Within DFT (LDA), B2NP in P-6m2 is found to have a lowest optical phonon at the zone centre (negative if imaginary) of -218.9 cm⁻¹.

Within SevenNet-0+D3(BJ) (machine-learned potential), SnTi2SiO8 in Cmm2 is found to have a lowest optical phonon at the zone centre (negative if imaginary) of 78.61 cm⁻¹.

Within DFT-r2SCAN, TaNbP2 in Imm2 (-2% biaxial strain in the (010) plane) is found to have a lowest optical phonon at the zone centre (negative if imaginary) of 167.6 cm⁻¹.

Within GFN1-xTB (tight binding), palladium (Pd) in R-3m is found to have a lowest optical phonon at the zone centre (negative if imaginary) of 51.67 cm⁻¹.

Within rVV10, ReAg2Cl6 in R-3 (remark: not the ground state) is found to have a lowest optical phonon at the zone centre (negative if imaginary) of 17.20 cm⁻¹.

marcasite-type RuP2 in Pnnm (+3% uniaxial strain along [100]) was studied in DFT-r2SCAN, where its lowest optical phonon at the zone centre (negative if imaginary) equals 189.5 cm⁻¹.

Within PET-OMat-S (machine-learned potential), Cu6NBr3 in Fm-3m is found to have a lowest optical phonon at the zone centre (negative if imaginary) of -60.07 cm⁻¹.

Within PET-OMat-S (machine-learned potential), Hf2V in P-3m1 is found to have a lowest optical phonon at the zone centre (negative if imaginary) of 38.87 cm⁻¹.

Ga2PSb in P-4m2 (+1.5% biaxial strain in the (001) plane) was studied in PET-MAD-S 1.6 (machine-learned potential), where its lowest optical phonon at the zone centre (negative if imaginary) equals 80.04 cm⁻¹.

Within PET-MAD-S 1.6 (machine-learned potential), InGa4AlAs6 in P3m1 is found to have a lowest optical phonon at the zone centre (negative if imaginary) of 34.40 cm⁻¹.

PbZrO3 in Amm2 (at 3 GPa) was studied in PET-OMat-S (machine-learned potential), where its lowest optical phonon at the zone centre (negative if imaginary) equals -66.09 cm⁻¹.

Within PET-OMat-S (machine-learned potential), ScBN2 in P-6m2 is found to have a lowest optical phonon at the zone centre (negative if imaginary) of -697.6 cm⁻¹.

ZrTi3Se8 in P-4m2 was studied in SevenNet-l3i5 (machine-learned potential), where its lowest optical phonon at the zone centre (negative if imaginary) equals -102.6 cm⁻¹.

RuIr3O8 in Cmmm was studied in PET-OMat-S (machine-learned potential), where its lowest optical phonon at the zone centre (negative if imaginary) equals 160.7 cm⁻¹.

Within rigid-ion Morse (force field), Mg2TiSiO6 in R3 (+2% uniaxial strain along [0001]) is found to have a lowest optical phonon at the zone centre (negative if imaginary) of 188.3 cm⁻¹.

Within DFT-PBEsol, wurtzite magnesium selenide in P63mc is found to have a lowest optical phonon at the zone centre (negative if imaginary) of 53.83 cm⁻¹.